rhombohedral La2PbSnO6 in #148 was studied in PET-OMAD-S (machine-learned potential), where its bulk modulus equals 93 GPa.
trigonal AlWCN in #156 was studied in AM05, where its DOS within ~0.2 eV of E_F equals 0.248 states/eV per atom and its average electron speed at the Fermi level equals 3.974 10⁵ m/s.
Within LC-ωPBE, CsRbK2Cd4As4 in C2/m is found to have a calculated smallest valence-to-conduction band gap at the same k-point of 5.295 eV.
monoclinic PbCd2ZnSe4 in #6 (-1.2% biaxial strain parallel to (001)) was studied in DD-RSH-CAM, where its calculated smallest valence-to-conduction band gap at the same k-point equals 2.251 eV.